Calculated properties

At the r2SCAN+rVV10 level, melt-quenched amorphous Sn-Ga-In-O (cation ratio Sn:Ga:In = 50:29:21) (remark: a learned potential made the glass) shows a mass density of 6.316 g/cm^3, a modulus of elasticity of 125.959 GPa, a mean number of nearest neighbours around a cation of 5.454, an average bond length of 2.045 Å and an energy of formation of -1.825 eV per atom.
At the HSE06 hybrid DFT level, a substitutional Mo impurity at the Al site in melt-quenched amorphous AlHfO (atomic ratio Al:Hf:O = 25:12.5:62.5) (site average) (remark: this method missed its lab check; a learned potential made the glass; often inside a band) shows a vertical defect level above Ev, charge state 0 to -1 of 5.75 eV and a vertical (Franck–Condon) 0 → -1 transition level below the CBM of -0.02 eV.
According to r2SCAN with HSE06's shift, melt-quenched amorphous ZrPbBaOx (Zr:Pb:Ba = 58:37:5) (remark: a learned potential made the glass) has a computed optical gap E_opt from Tauc extrapolation of 3.457 eV and an index of refraction at 633 nm of 2.233.
At the r2SCAN+rVV10 level, melt-quenched amorphous Si-Al-O-N (cation ratio Si:Al = 70:30, N/(N+O) = 0.26) (remark: a learned potential made the glass) shows a harmonic specific heat at 500 K of 0.978 J/g·K and a harmonic specific heat at 600 K of 1.04 J/g·K.
According to r2SCAN+rVV10, amorphous Ge8Se65Te27 (remark: a learned potential made the glass; its conductivities tend to be high) has a Cahill minimum lattice thermal conductivity at 300 K of 0.23 W/m-K, a Cahill–Pohl κ_min(T → ∞) of 0.23 W/m-K, a longitudinal sound velocity vl of 2.01 km/s and a transverse sound velocity of 1.07 km/s.
According to r2SCAN+rVV10, amorphous La82Hf18 oxide (remark: a learned potential made the glass) has an average Born effective charge of Hf of 4.71 e, an average Born effective charge of La of 4.09 e and an average Born effective charge of O of -2.65 e.
At the r2SCAN+rVV10 level, amorphous Ge32Sb27Te41 (remark: a learned potential made the glass) shows a mass density of 5.661 g/cm^3, a modulus of elasticity of 28.425 GPa, a CN_avg of 2.993, an average bond length of 2.742 Å and an energy of formation of 0.074 eV per atom.
According to r2SCAN+rVV10, melt-quenched amorphous Ge–Te–Se (14 at.% Ge, 38 at.% Te and 48 at.% Se) (remark: a learned potential made the glass) has a harmonic specific heat at 100 K of 0.194 J/g·K, a harmonic specific heat at 150 K of 0.223 J/g·K, a harmonic specific heat at 200 K of 0.237 J/g·K, a harmonic specific heat at 250 K of 0.244 J/g·K, a harmonic specific heat at 300 K of 0.248 J/g·K and a harmonic specific heat at 400 K of 0.252 J/g·K.
According to r2SCAN+rVV10, melt-quenched amorphous YSiAlOx (Y:Si:Al = 39:33:28) (remark: a learned potential made the glass; this method failed its lab check; its conductivities tend to be low) has a thermal conductivity at 100 K from Allen-Feldman theory of 0.424 W/m-K, a thermal conductivity at 150 K from Allen-Feldman theory of 0.589 W/m-K, a thermal conductivity at 200 K from Allen-Feldman theory of 0.703 W/m-K, a thermal conductivity at 250 K from Allen-Feldman theory of 0.782 W/m-K, a thermal conductivity at 400 K from Allen-Feldman theory of 0.914 W/m-K and a thermal conductivity at 500 K from Allen-Feldman theory of 0.958 W/m-K.
At the r2SCAN with HSE06's shift level, melt-quenched amorphous Ge–Sb–Se (35 at.% Ge, 14 at.% Sb and 51 at.% Se) (remark: a learned potential made the glass) shows an index of refraction at 1550 nm of 3.475.
At the r2SCAN+rVV10 level, amorphous Al87Hf13 oxide (remark: a learned potential made the glass) shows a mass density of 4.233 g/cm^3, a modulus of elasticity of 168.455 GPa, a mean number of nearest neighbours around a cation of 4.855, an average bond length of 1.863 Å and an energy of formation of -3.296 eV per atom.
According to r2SCAN meta-GGA, amorphous Ti83Nb17 oxide (remark: a learned potential made the glass) has a zero-frequency dielectric constant of 31.736.